First-principles data

Formula	Symmetry	Case	Theory	Remark	Result
α-aluminum oxide	-	Cuᵢ, charge 0, spin 1/2, about C1 symmetry, nucleus: Cu with 6 O at 2.01 to 2.35 Å and 2 Al at 2.12 to 2.28 Å, part of the defect, 2.12 Å from the atom with the most spin	DD-PBE0 on HSE06 geometries	transition-metal guests' couplings missed their lab check; this charge is never the stable one	isotropic hyperfine coupling constant a_iso for ⁶³Cu 2681 MHz; ⁶³Cu anisotropic hyperfine constant b (A∥ = a + 2b) 72.7 MHz
monoclinic hafnia	-	Cu_Hf, charge -2, spin 1/2, about C1 symmetry, nucleus: Cu with 4 O at 1.91 to 2.11 Å, part of the defect and with the most spin	HSE	transition-metal guests' couplings missed their lab check; much of the isotropic part may be the PAW potential's error; the orbital term is left out, and may be large	isotropic hyperfine coupling constant a_iso for ⁶³Cu -311 MHz
anatase TiO2	I41/amd	Cu on Ti's site, charge 0, spin 3/2, about C2v symmetry, nucleus: Cu with 6 O at 1.96 to 2.02 Å, part of the defect and with the most spin	r²SCAN on HSE06 geometries	transition-metal guests' couplings missed their lab check; a lower, rearranged state exists; much of the isotropic part may be the PAW potential's error; the orbital term is left out, and may be large	isotropic hyperfine coupling constant a_iso for ⁶³Cu -169 MHz
wurtzite zinc oxide	-	V_Zn-Cu_Zn complex, charge -1, spin 1, about Cs symmetry, nucleus: Cu with 4 O at 1.82 to 1.93 Å, part of the defect and with the most spin	HSE	transition-metal guests' couplings missed their lab check; much of the isotropic part may be the PAW potential's error; the orbital term is left out, and may be large	isotropic hyperfine coupling constant a_iso for ⁶³Cu -236 MHz
C	Fd-3m	Cu on C's site, charge +1, spin 1, about C3v symmetry, nucleus: Cu with 7 C at 1.79 to 2.48 Å, part of the defect and with the most spin	r²SCAN on HSE06 geometries	transition-metal guests' couplings missed their lab check; much of the isotropic part may be the PAW potential's error; the orbital term is left out, and may be large	isotropic hyperfine coupling constant a_iso for ⁶³Cu -96.0 MHz
α-quartz silica	P3₂21	Cuᵢ-N_O complex, charge +2, spin 1, about C1 symmetry, nucleus: Cu with 1 N at 1.85 Å and 2 O at 1.91 to 2.21 Å, part of the defect, 1.85 Å from the atom with the most spin	HSE	transition-metal guests' couplings missed their lab check; much of the isotropic part may be the PAW potential's error; the orbital term is left out, and may be large	isotropic hyperfine coupling constant a_iso for ⁶³Cu 245 MHz
c-silicon	-	Cuᵢ-Zn_Si complex, charge +1, spin 1, about C3v symmetry, nucleus: Cu with 1 Zn at 2.34 Å and 6 Si at 2.55 to 2.58 Å, part of the defect, 2.58 Å from the atom with the most spin	DD-PBE0 on HSE06 geometries	transition-metal guests' couplings missed their lab check; the ground state is unsure; probably depends on the cell's size; much of the isotropic part may be the PAW potential's error; the orbital term is left out, and may be large	isotropic hyperfine coupling constant a_iso for ⁶³Cu -53.3 MHz